DFT results

Task: estimate the DFT-LDA result for ordered Sn$_{0.25}$Ge$_{0.75}$O in P1, no. 1 (+2.25% biaxial strain in the (001) plane).
Answer: lowest zone-center optical phonon frequency (negative if imaginary) 86.47 cm-1

Task: estimate the LAK result for CdSnF6 in Fm-3m (on the lattice of CaSnF6).
Answer: calculated direct gap E$_{g}$,dir 4.737 eV

Task: estimate the PBEsol+D3(BJ) result for O6 S1 Sn1 Sr1 in P312, no. 149.
Answer: calculated VBM–CBM gap 2.93 eV

Task: estimate the HSE result for triclinic CaGe$_{2}$O$_{5}$ (-2% biaxial strain in the (100) plane) (remark: without LO-TO splitting).
Answer: highest optical phonon frequency at Γ 922 cm-1

Q: What does HSE give for AgAlSnTe4 in I-4?
A: The calculated direct gap E$_{g}$,dir is 1.600 eV.

Q: What does r²SCAN give for As1 Ga1 In1 N1 in R3m, no. 160 (-1% biaxial strain in the (0001) plane)?
A: The lowest zone-center optical phonon frequency (negative if imaginary) is 34.33 cm-1.

Q: What does PBEsol+D3 give for F1 Li1 O4 S1 Zn1 in C2/c, no. 15 (remark: doubtful: it relaxed to a cell whose proportions differ from the given one's by over 8%)?
A: The heat of formation is -1.91 eV/atom.

Task: estimate the MS-PBEl result for As3 B1 Ga2 in I$\bar{4}$m2, no. 119 (-1.5% biaxial strain in the (001) plane).
Answer: energy relative to the unstrained structure 4.322 meV atom⁻¹ and average of the two in-plane principal stresses (tension taken as positive) -2.596 GPa

Q: What does DFT-LDA give for Ga2 P1 Zr6 in P$\bar{6}$2m, no. 189 (remark: doubtful: it includes the strain energy of another functional's geometry)?
A: The heat of formation is -0.76 eV/atom.

Task: estimate the LDA (VWN) result for CoPdSi in F-43m (on the lattice of IrPdSi).
Answer: magnetic moment per atom 0.00 μ_B/atom

Q: What does PET-OMAD-S+D3(BJ) (machine-learned potential) give for Hf2SnS2Se4 in P3m1 (remark: without LO-TO splitting)?
A: The highest optical phonon frequency at Γ is 329 cm-1.

Q: What does r²SCAN give for ScBiO3 in Cc (+3% biaxial strain in the (100) plane, other dimensions held)?
A: The static dielectric constant ε$_{0}$ is 32.3.